First-principles data

Calculations on the point defect In_{Ag}⁰ (11-fold site) in In₂Ag₃La (P6₃/mmc, No. 194) (36-atom simulation cell, with respect to the elemental phases) with r²SCAN yield a formation energy of 0.09 eV.
Calculations on the point defect V_{Mo}⁰ in NiMoTiHf (F4̄3m, No. 216) (32 atoms/cell) with HSE06 yield a density of states within about 0.4 eV of the Fermi level of 0.497 states/eV per atom.
With HSE06, we obtain for a (100) slab of lithium oxide (P4₂/mnm, No. 136) (10.7 Å thick film) an ionization potential of 4.12 eV.
With r²SCAN, we obtain for the point defect Ta_{Ti} in AuTi (P4/mmm, No. 123) (1/16 substitution) a density of states within about 0.4 eV of the Fermi level of 1.120 states/eV per atom.
Calculations on a neutral N interstitial in IrAg2Zn5 (C2/m) (32-atom cell, from the pure elements) with HSE06 (remark: doubtful: it includes the strain energy of another functional's geometry) yield a formation energy of 2.37 eV.
Calculations on a neutral Se vacancy (site 1 of 2) in K2Cu3Se4O12 (P-1) (42-atom cell) with HSE06 yield a calculated gap between filled and empty levels of 2.039 eV, a net spin moment of the cell of 6 μB and a largest spin moment on one atom of 0.788 μB.
With HSE06, we obtain for ordered Zn₀.₅Cd₀.₂₅Hg₀.₂₅Te₀.₇₅Se₀.₂₅ (Cm, No. 8) a calculated band gap of 1.21 eV.
Calculations on MoHf₅Si₄ (P4/m, No. 83) with SCAN yield a density of states within about 0.4 eV of the Fermi level of 0.440 states/eV per atom.
With LDA, we obtain for In₂V₄CN (P3̄m1, No. 164) a density of states within about 0.4 eV of the Fermi level of 0.786 states/eV per atom.
With PET-OMat-S (machine-learned potential), we obtain for Pb3Sn2S5 (C2/m) a volume of 26.2 Å³ per atom.
With r²SCAN, we obtain for the point defect V_{N}⁰ (next to 4 In) in AlIn₂N₂As (P3m1, No. 156) (24-atom simulation cell, with respect to the elemental phases) a formation energy of 1.56 eV.
With r2SCAN+D3(BJ), we obtain for a (010) slab of ZnMg₃Ca (P2₁/m, No. 11) (4.3 Å thick film) a work function of 3.13 eV.
With r2SCAN+D3(BJ), we obtain for the point defect Ga_{In}⁰ (next to 1 In, 1 S and 2 Se) in ordered In₀.₇₅Ga₀.₂₅Se₀.₅S₀.₅ (Pm, No. 6) (32 atoms/cell) a mean outward shift of the defect site's first shell of neighbours of -0.147 Å and a largest shift of a host atom of 0.170 Å.
With PET-OMat-S (machine-learned potential), we obtain for the point defect Ti_{In} (site 3 of 3) in In₃N₂P (Cmc2₁, No. 36) (1/12 substitution) a substitution energy of -1.88 eV.
With r2SCAN+D3(BJ), we obtain for Mo2WVSe5Te3 (Pm) a density of states within about 0.4 eV of the Fermi level of 0.389 states/eV per atom and an energy of mixing from Mo3VSe5Te3 and W3VSe5Te3 in the Pm structure of -3.591 meV/atom.
With HSEsol+SOC, we obtain for Ni7PdCu4Sn4 (Pmmm) a calculated band gap of 0.00 eV.
With PBE0, we obtain for the point defect Sr_{Sb}⁰ in double perovskite InSr₂SbO₆ (40 atoms/cell) a calculated gap between filled and empty levels of 0.000 eV, a net spin moment of the cell of 3 μB and a largest spin moment on one atom of 0.690 μB.
Calculations on the point defect Au_{Pd}⁰ in AuPd₃Ca₂ (R3̄m, No. 166) (24 atoms/cell) with r²SCAN yield a mean outward shift of the defect site's first shell of neighbours of 0.017 Å and a largest shift of a host atom of 0.033 Å.
Calculations on the (101) surface of Sc3RhCo2 (P4/mmm) (11.8 Å film) with vdW-DF yield a work function of 2.86 eV.
With HISS, we obtain for Ti2MnTe6 (C2/m) a largest spin moment on one atom of 4.215 μB.
With PBEsol, we obtain for the (111) surface of Cr2Pt6B (Fm-3m) (4.6 Å film) (remark: doubtful) a density of states within about 0.2 eV of the Fermi level of 1.141 states/eV per atom.
Calculations on a (110) slab of InIr₄Y₅ (P4/mmm, No. 123) (9.4 Å thick film) with r2SCAN+SOC yield a work function of 3.59 eV.
With r²SCAN, we obtain for PdTiSi (P6̄2m, No. 189) a volume of 14.8 Å³ per atom.
Calculations on In₅N₂P₃ (Cm, No. 8) with HSE06 yield a calculated band gap of 0.00 eV.